First-principles data

reaction Ru(CH3)Cp(CO)2* + H* → RuCp(CO)2* + CH4* on Ru(0001) precovered with 10.1 H per nm², periodic surface cell of 1.59 square nanometres by r²SCAN+rVV10//rev-vdW-DF2 (remark: the same calculation in rev-vdW-DF2 missed its lab check on clean surfaces' barriers; the search may have missed a lower arrangement of the layer; the clean surface's value is doubtful; the clean surface's cell may differ in width) -> transition-state energy relative to that on the clean surface, both referenced to the gas phase 0.34 eV
the reaction CH3OH* → CH3O* + H* on Rh(111) precovered with 1.9 (MeCp) per nm², 1.57 nm² cell by optB88-vdW//rev-vdW-DF2 (remark: the same calculation in rev-vdW-DF2 missed its lab check on clean surfaces' barriers; it binds differently on the clean surface; the clean surface's cell may differ in width) -> transition-state energy relative to that on the clean surface, both referenced to the gas phase -0.09 eV
the reaction SiH3CH3* → CH3* + SiH3* on Si-terminated C54-TiSi2(111) precovered with 1.7 C6H6 per nm², 1.82 nm² cell by r²SCAN+rVV10//rev-vdW-DF2 (remark: the same calculation in rev-vdW-DF2 missed its lab check on clean surfaces' barriers; it binds differently on the clean surface; the clean surface's cell may differ in width) -> transition-state energy relative to that on the clean surface, both referenced to the gas phase 0.00 eV
dissociation of adsorbed H₂O₂ into adsorbed OOH and H on CH₂CHCH₂-precovered Mo(110) (2.7 CH₂CHCH₂ per nm²), periodic surface cell of 1.12 square nanometres by r²SCAN+rVV10//rev-vdW-DF2 (remark: the same calculation in rev-vdW-DF2 missed its lab check on clean surfaces' barriers; only an estimate, as no saddle converged; a reactant or product has no intact minimum; the clean surface's value is doubtful) -> transition-state energy relative to that on the clean surface, both referenced to the gas phase 0.39 eV
reaction Al(CH3)3* → Al(CH3)2* + CH3* on Al/Sc-terminated Al3Sc(111) precovered with 2.5 Me-amd per nm², 2.03 nm² cell, Me-amd: N,N'-dimethylacetamidinate by r²SCAN+rVV10//rev-vdW-DF2 (remark: the same calculation in rev-vdW-DF2 missed its lab check on clean surfaces' barriers; the barrier may be too high, as the path starts above the reactants' lowest state; the surface itself rearranges; the layer rearranges into a higher form than its reference, and a lower one may exist; the clean surface's cell may differ in width) -> transition-state energy relative to that on the clean surface, both referenced to the gas phase 0.70 eV
reaction Ir(CH2CHCHCH2)(Cp)* → Ir(CH2CHCHCH2)* + (Cp)* on Ir(211) precovered with 7.7 O per nm², periodic surface cell of 1.82 square nanometres by optB88-vdW//rev-vdW-DF2 (remark: the same calculation in rev-vdW-DF2 missed its lab check on clean surfaces' barriers; the barrier may be too high, as the path starts above the reactants' lowest state; the clean surface was searched harder than the layer; DFT didn't follow the whole path; the clean surface's value is doubtful) -> transition-state energy relative to that on the clean surface, both referenced to the gas phase 3.90 eV
surface reaction SiHCl₃* → SiHCl₂* + Cl* on silicon-terminated tetragonal MoSi₂(112) precovered with 8.1 CO/nm², periodic surface cell of 1.24 square nanometres by optB88-vdW//rev-vdW-DF2 (remark: the same calculation in rev-vdW-DF2 missed its lab check on clean surfaces' barriers; the layer has a lower arrangement that the search missed; the barrier may be too high, as the path starts above the reactants' lowest state; the surface itself rearranges; counts from the reactant's rearranged layer; the top may be too high, as its layer is in a higher form than the reactant's; may include a further rebuilding of the surface; a lower path, on which other bonds change too, may exist; it binds differently on the clean surface) -> transition-state energy relative to that on the clean surface, both referenced to the gas phase 0.83 eV
reaction Cu(dmap)2* → Cu(dmap)* + dmap* on Al-terminated θ-CuAl2(001) precovered with 3.8 CH3 per nm², 1.83 nm² cell, dmap: 1-dimethylamino-2-propoxide by r²SCAN+rVV10//rev-vdW-DF2 (remark: the same calculation in rev-vdW-DF2 missed its lab check on clean surfaces' barriers; the saddle has no imaginary mode on a rigid slab; the surface itself rearranges; the layer rearranges into a higher form than its reference, and a lower one may exist; the search may have missed a lower arrangement of the layer; the clean surface was searched harder than the layer; the clean surface's value is doubtful) -> transition-state energy relative to that on the clean surface, both referenced to the gas phase -0.05 eV
the reaction N(CH3)2* → CH3NCH2* + H* on Si-terminated Mo3Si(110) precovered with 14.8 N per nm², 1.35 nm² cell by RPBE//rev-vdW-DF2 (remark: the layer has a lower arrangement that the search missed; the surface itself rearranges; counts from the reactant's rearranged layer; may include a further rebuilding of the surface) -> transition-state energy relative to that on the clean surface, both referenced to the gas phase -1.11 eV
SiHCl₃* → SiHCl₂* + Cl* on Co/Si-terminated CoSi(100) with 3.4 preadsorbed CO per nm², periodic surface cell of 1.17 square nanometres by r²SCAN+rVV10//rev-vdW-DF2 (remark: the same calculation in rev-vdW-DF2 missed its lab check on clean surfaces' barriers; only an estimate, as no saddle converged; the slab's lower magnetic state isn't used; the clean surface's value is doubtful) -> transition-state energy relative to that on the clean surface, both referenced to the gas phase -0.06 eV
surface reaction WCl₆* → WCl₅* + Cl* on silicon-terminated tetragonal WSi₂(112) precovered with 4.8 CH₃/nm², periodic surface cell of 1.24 square nanometres by RPBE//rev-vdW-DF2 (remark: the barrier may be too high, as the path starts above the reactants' lowest state; the layer rearranges into a higher form than its reference, and a lower one may exist; it binds differently on the clean surface) -> transition-state energy relative to that on the clean surface, both referenced to the gas phase 2.17 eV
reaction H2* + Cl* → HCl* + H* on Si-terminated NiSi2(111) precovered with 9.5 Cl per nm², periodic surface cell of 1.15 square nanometres by rev-vdW-DF2 (remark: this method missed its lab check on clean surfaces' barriers; the barrier may be too high, as the path starts above the reactants' lowest state; the surface itself rearranges; the layer rearranges into a higher form than its reference, and a lower one may exist; DFT didn't follow the whole path) -> transition-state energy relative to that on the clean surface, both referenced to the gas phase 1.75 eV
elementary step Si₃H₈* → SiH₃SiHSiH₃* + H* on the Si termination of TaSi₂(10-12) at 15.7 nm⁻² F precoverage, periodic surface cell of 1.53 square nanometres by rev-vdW-DF2 (remark: this method missed its lab check on clean surfaces' barriers; the layer has a lower arrangement that the search missed; the surface itself rearranges; counts from the reactant's rearranged layer; the top may be too high, as its layer is in a higher form than the reactant's; the search may have missed a lower arrangement of the layer; may include a further rebuilding of the surface; it binds differently on the clean surface) -> transition-state energy relative to that on the clean surface, both referenced to the gas phase 1.70 eV
elementary step Si₂Cl₆* → SiCl₂SiCl₃* + Cl* on the Si termination of NbSi₂(10-12) at 5.2 nm⁻² Br precoverage, periodic surface cell of 1.53 square nanometres by r²SCAN+rVV10//rev-vdW-DF2 (remark: the same calculation in rev-vdW-DF2 missed its lab check on clean surfaces' barriers; DFT didn't follow the whole path; it binds differently on the clean surface) -> transition-state energy relative to that on the clean surface, both referenced to the gas phase 0.64 eV
elementary step Al(CH₃)₂Cl* → Al(CH₃)₂* + Cl* on the Al termination of Al₃Ta(110) at 15.1 nm⁻² F precoverage, periodic surface cell of 1.4 square nanometres by optB88-vdW//rev-vdW-DF2 (remark: the same calculation in rev-vdW-DF2 missed its lab check on clean surfaces' barriers; the layer has a lower arrangement that the search missed; the surface itself rearranges; counts from the reactant's rearranged layer; the search may have missed a lower arrangement of the layer; may include a further rebuilding of the surface; it binds differently on the clean surface; the clean surface's value is doubtful) -> transition-state energy relative to that on the clean surface, both referenced to the gas phase -1.15 eV
reaction Rh(CH2CHCH2)(CO)2* → Rh(CH2CHCH2)(CO)* + CO* on Si-terminated MnP-type RhSi(011) (axes b < a < c) precovered with 7.6 CH3 per nm², periodic surface cell of 1.58 square nanometres by optB88-vdW//rev-vdW-DF2 (remark: the same calculation in rev-vdW-DF2 missed its lab check on clean surfaces' barriers; the barrier may be far too high, as the path may not begin at the reactant's lowest pose; the layer rearranges into a higher form than its reference, and a lower one may exist; the search may have missed a lower arrangement of the layer; the clean surface's value is doubtful) -> transition-state energy relative to that on the clean surface, both referenced to the gas phase 2.53 eV
reaction AlH3(N(CH3)3)* → AlH2(N(CH3)3)* + H* on Al-terminated RuAl(100) precovered with 1.9 chd per nm², 1.61 nm² cell, chd: 1,3-cyclohexadiene by optB88-vdW//rev-vdW-DF2 (remark: the same calculation in rev-vdW-DF2 missed its lab check on clean surfaces' barriers; the clean surface's cell may differ in width) -> transition-state energy relative to that on the clean surface, both referenced to the gas phase -0.37 eV